Ag4SiGeS6 (Cm, no. 8) was studied in PBEsol, where its minimum optical phonon frequency ω_min at the Γ point (imaginary modes negative) equals 21.79 cm-1.
Within PET-MAD-S 1.6+D3(BJ) (machine-learned potential), Cr2S3Se (P3m1) (at 2 GPa) is found to have a minimum optical phonon frequency ω_min at the Γ point (imaginary modes negative) of 27.41 cm-1.
TaS2 (R-3m) was studied in LDA, where its minimum optical phonon frequency ω_min at the Γ point (imaginary modes negative) equals 227.8 cm-1.
Within PBEsol, CoSi2 (I4/mcm, no. 140) is found to have a minimum optical phonon frequency ω_min at the Γ point (imaginary modes negative) of 175.8 cm-1.
ZnCd4SSeTe3 (Cm, no. 8) (in the Mg4ZnSSeTe3 lattice) was studied in r²SCAN, where its minimum optical phonon frequency ω_min at the Γ point (imaginary modes negative) equals 28.61 cm-1.
Within r²SCAN, Pb2HgSn3Se6 (C2/m, no. 12) is found to have a minimum optical phonon frequency ω_min at the Γ point (imaginary modes negative) of -34.46 cm-1.
Within rVV10, HfSeTe (P3m1, no. 156) (+2.4% [11-20] uniaxial strain) is found to have a minimum optical phonon frequency ω_min at the Γ point (imaginary modes negative) of 16.91 cm-1.
InGa4As2Sb3 (R3m, no. 160) (+1.5% [0001] uniaxial strain) was studied in r²SCAN, where its minimum optical phonon frequency ω_min at the Γ point (imaginary modes negative) equals 34.66 cm-1.
Within PBEsol, Ta2MoC2Si (I4mm, no. 107) is found to have a minimum optical phonon frequency ω_min at the Γ point (imaginary modes negative) of 92.48 cm-1.
Within PBEsol, hexagonal Ga2S3 (P61) (-1% biaxial strain in the (0001) plane) is found to have a minimum optical phonon frequency ω_min at the Γ point (imaginary modes negative) of 42.40 cm-1, an average high-frequency dielectric constant of 6.395, an orientationally averaged refractive index in the long-wavelength limit of 2.529 and a ne − no of 0.039. Experiment gives unstrained Ga2S3 (β, monoclinic, Cc) a size of the birefringence of 0.0239 (single crystal). Experiment gives unstrained Ga2S3 (γ, F-43m) an electronic permittivity of 5.8 (298 K, infrared reflectivity).
Within r²SCAN, RbO3Cl (R3m) is found to have a minimum optical phonon frequency ω_min at the Γ point (imaginary modes negative) of 82.70 cm-1.
Within PBEsol, LaYCuZn (F-43m) (on the lattice of LaYAgZn) is found to have a minimum optical phonon frequency ω_min at the Γ point (imaginary modes negative) of 62.30 cm-1.
Within PET-OMat-S (machine-learned potential), rock-salt ScN (Fm-3m) (+3% biaxial strain in the (110) plane) is found to have a minimum optical phonon frequency ω_min at the Γ point (imaginary modes negative) of 180.3 cm-1.
Ta2O5 (Pmmn, no. 59) was studied in r²SCAN, where its minimum optical phonon frequency ω_min at the Γ point (imaginary modes negative) equals 26.93 cm-1, its lattice thermal conductivity (κxx + κyy + κzz)/3 at 300 K equals 12.46 W/m·K and its κl,avg (300 K, no isotope scattering) equals 12.47 W/m·K. In experiments on Ta2O5 (phase not stated), the thermal conductivity is 0.12 W/(m K) (cross-plane, 0.5-2.0 um sputtered film on silicon).
Within MACE-MPA-0 (machine-learned potential), W4Mo3 (R3m, no. 160) is found to have a minimum optical phonon frequency ω_min at the Γ point (imaginary modes negative) of 134.4 cm-1.
BeZn2S3 (Imm2, no. 44) was studied in LDA, where its minimum optical phonon frequency ω_min at the Γ point (imaginary modes negative) equals 94.19 cm-1, its average high-frequency dielectric constant equals 5.946 and its orientationally averaged refractive index in the long-wavelength limit equals 2.438.
TaCr2 (Fd-3m, no. 227) (-2% [111] uniaxial strain) was studied in PBEsol, where its minimum optical phonon frequency ω_min at the Γ point (imaginary modes negative) equals 153.4 cm-1.
Within PET-OMat-S (machine-learned potential), In3Ga4NAs6 (Cm, no. 8) is found to have a minimum optical phonon frequency ω_min at the Γ point (imaginary modes negative) of 44.46 cm-1.
Pd3Ni3GeSi2 (P-6, no. 174) was studied in PBEsol, where its minimum optical phonon frequency ω_min at the Γ point (imaginary modes negative) equals 106.9 cm-1, its phonon-limited in-plane resistivity ρab at 300 K equals 18.59 μΩ-cm, its e-ph resistivity at 300 K (I ∥ c) equals 18.01 μΩ-cm, its electron-phonon coupling constant λ equals 0.211 and its electron mean free path at 300 K equals 12.17 nm.
Within MACE-MPA-0 (machine-learned potential), In3GaP2Sb2 (C2, no. 5) (+3% (100) biaxial strain, out-of-plane dimension fixed) is found to have a minimum optical phonon frequency ω_min at the Γ point (imaginary modes negative) of 56.61 cm-1.
Zn2CdHgS3Se (Pm, no. 6) ((001) in-plane biaxial strain of -2.4%) was studied in HSE06, where its minimum optical phonon frequency ω_min at the Γ point (imaginary modes negative) equals 27.74 cm-1.
FeCuN (P4/nmm, no. 129) (at p = 12 GPa) was studied in r²SCAN, where its minimum optical phonon frequency ω_min at the Γ point (imaginary modes negative) equals 88.11 cm-1.
RbAgO2 (Pmmm) (on the lattice of KAgO2) was studied in N12, where its minimum optical phonon frequency ω_min at the Γ point (imaginary modes negative) equals 89.70 cm-1.
ordered Cd0.75Zn0.25S (R3m, no. 160) was studied in r²SCAN, where its minimum optical phonon frequency ω_min at the Γ point (imaginary modes negative) equals 33.84 cm-1, its lattice thermal conductivity (κxx + κyy + κzz)/3 at 300 K equals 7.485 W/m·K, its κL (⊥ c, 300 K) equals 7.782 W/m·K and its κl,avg (300 K, no isotope scattering) equals 7.755 W/m·K.
Within r²SCAN, Pb4ZnS3Se2 (R3m) (on the lattice of Pb4CdS3Se2) is found to have a minimum optical phonon frequency ω_min at the Γ point (imaginary modes negative) of -47.98 cm-1.
KInO2 (P63/mmc, no. 194) was studied in LDA, where its minimum optical phonon frequency ω_min at the Γ point (imaginary modes negative) equals 56.74 cm-1, its average high-frequency dielectric constant equals 3.940, its orientationally averaged refractive index in the long-wavelength limit equals 1.985 and its ne − no equals -0.170.
Within r²SCAN, Rb3GaH6 (Fm-3m, no. 225) is found to have a minimum optical phonon frequency ω_min at the Γ point (imaginary modes negative) of -148.7 cm-1, an average high-frequency dielectric constant of 3.241, an orientationally averaged refractive index in the long-wavelength limit of 1.800 and a ne − no of 0.000.
Within rVV10, 3R-MoS2 (R3m, no. 160) (+2% [1-100] uniaxial strain) is found to have a minimum optical phonon frequency ω_min at the Γ point (imaginary modes negative) of 265.6 cm-1.
In4Al2AsSb5 (P3m1, no. 156) ((0001) in-plane biaxial strain of -2%) was studied in PET-OMat-S (machine-learned potential), where its minimum optical phonon frequency ω_min at the Γ point (imaginary modes negative) equals 23.39 cm-1.
Within rVV10, Sc2OS2 (Cmc21, no. 36) is found to have a minimum optical phonon frequency ω_min at the Γ point (imaginary modes negative) of 127.3 cm-1.
Within PBEsol, Sr4SSe3 (Cmmm) (on the lattice of Ba4SSe3) is found to have a minimum optical phonon frequency ω_min at the Γ point (imaginary modes negative) of 59.56 cm-1, an average high-frequency dielectric constant of 4.968 and an orientationally averaged refractive index in the long-wavelength limit of 2.229.
CsH2I (Pmmn, no. 59) ((001) in-plane biaxial strain of +2.4%) was studied in PBEsol, where its minimum optical phonon frequency ω_min at the Γ point (imaginary modes negative) equals -119.9 cm-1, its average high-frequency dielectric constant equals 2.883 and its orientationally averaged refractive index in the long-wavelength limit equals 1.698.